formula	space group	case	functional	remark	result
MoKPO5Cl (100)	P4/nmm, no. 129	9.7 Å film	PET-OMat-S (machine-learned potential)	-	surface energy 0.45 J/m²
Al2La2Ge (100)	Cmcm, no. 63	8.2 Å film	rMS-RPBEl	doubtful: the cells may differ in a second way, such as a distortion that only some of them made, so their differences needn't come from the stated change	workfunction 3.02 eV
Ga10PdSr2 (101)	I4/mmm, no. 139	8.6 Å film	r²SCAN	-	surface energy 0.90 J/m²
MgZn3O4	I4/mmm	neutral Mg vacancy, 40-atom cell	LDA	-	largest local magnetic moment (spin contribution) 0.000 μB
Sn5V3Ge	C2, no. 5	-	PBEsol	-	bulk modulus B0 112 GPa
Zn3Sr	C2/m, no. 12	substitutional Li on the Zn site (site 3 of 3), 1 in 27	r²SCAN+D3(BJ)	-	ΔE_sub 0.18 eV
Rh8Cr (100)	I4/mmm, no. 139	8.0 Å film	r²SCAN+rVV10	-	theoretical Eg 0.00 eV
SrAg2Bi2	P4/nmm	-	HSE06	-	mean density of states in a window of roughly ±0.2 eV centred on EF 0.234 states/eV per atom
WTa6Ti	Pm-3, no. 200	substitutional Hf on the Ti site, 1 in 4	PET-OMat-S (machine-learned potential)	-	ΔE_sub 0.31 eV
K2H2VOF5	C2/c	Ti substituting for V, 1 in 4	PBEsol	-	length of lattice vector a 9.696 Å; b 8.006 Å; lattice parameter c 7.763 Å; avg. dopant–NN distance (6 neighbors) 1.938 Å; ΔV_atom/V_atom 0.509 %
Ta3CSe3	R-3, no. 148	nanosheet, 2 layers	r²SCAN+D3(BJ)	-	workfunction 4.72 eV
Hg3Cd3SeTe5	Cm, no. 8	substitutional S on the Te site (site 4 of 5), 10% S	r²SCAN	-	length of lattice vector a 23.63 Å; b 4.566 Å; lattice parameter c 7.887 Å; avg. dopant–NN distance (4 neighbors) 2.597 Å; ΔV_atom/V_atom -2.730 %
LaPd2SbP	P4/nmm	(100) surface, 4.5 Å film	MS-B86bl	-	workfunction 4.17 eV
CoUPbBaO6	F-43m, no. 216	-	HSE06	doubtful	theoretical Eg 0.00 eV
Al2In2P3Sb	Cm, no. 8	-	HSE06	-	theoretical Eg 0.29 eV
Zn2PBr	I-42d, no. 122	-	PBEsol+D3(BJ)	-	volume 22.1 A^3/atom
Cu2Ti3	I4/mmm, no. 139	-	PET-MAD-S 1.6 (machine-learned potential)	-	shear modulus (VRH average) 49.82 GPa; E_VRH 131.0 GPa; C11 145.5 GPa; C12 110.0 GPa; C13 96.95 GPa; C33 160.7 GPa
Cu2ScMg (110)	Fm-3m, no. 225	6.7 Å film	optB88-vdW	-	theoretical Eg 0.00 eV
Ta2Ge	Pnma	Al substituting for Ge, 1 in 8	r²SCAN+SOC	doubtful: it includes the strain energy of another functional's geometry	ΔE_sub 0.42 eV
InPdPtLa	P-6m2, no. 187	-	HSE03	-	theoretical Eg 0.00 eV
In2La6O	Fm-3m, no. 225	neutral vacancy on the In sublattice, 36-atom cell, from the pure elements	PBEsol	-	E_f 3.13 eV
PdIr9W2	P4/mmm, no. 123	neutral Ir antisite on the W site, 48-atom cell	HISS	-	mean density of states in a window of roughly ±0.4 eV centred on EF 0.427 states/eV per atom
TaWMo2	P4/mmm	neutral Ta-on-W antisite, 32-atom cell, from the pure elements	PET-MAD-S 1.6 (machine-learned potential)	-	E_f -0.45 eV
calcium indate	Cmcm, no. 63	substitutional F on the O site (next to 2 Ca and 3 In), 1 in 16	SevenNet-0 (machine-learned potential)	-	ΔE_sub -0.32 eV
BiLu2O2 (101)	I4/mmm, no. 139	3.6 Å film	HSE06	-	mean density of states in a window of roughly ±0.2 eV centred on EF 0.287 states/eV per atom
Al3NiPtRu	P4mm, no. 99	substitutional Zn on the Pt site, 1 in 4	r²SCAN+SOC	-	ΔE_sub 1.94 eV
Ag2CaGeSi	I4mm, no. 107	neutral Si antisite on the Ge site, 25-atom cell	r²SCAN+SOC	-	mean density of states in a window of roughly ±0.4 eV centred on EF 0.297 states/eV per atom
Nb2Ti2BaO6	P4/mmm, no. 123	neutral interstitial O, 33-atom cell	r²SCAN	-	greatest distance moved by any host atom 0.174 Å
Al4NiLaGe2 (10-10)	R-3m, no. 166	5.9 Å film	HSE06	-	mean density of states in a window of roughly ±0.2 eV centred on EF 0.357 states/eV per atom
cesium strontium bromide (11-20)	R-3, no. 148	8.1 Å film	sX-LDA	-	ionization energy 7.35 eV
P2WO8	C2/m, no. 12	substitutional Si on the P site (site 2 of 2), 1 in 8	r²SCAN+rVV10	-	ΔE_sub 0.33 eV
Al6Mn2YLa	Fm-3m, no. 225	-	r²SCAN	-	enthalpy of formation -0.24 eV per atom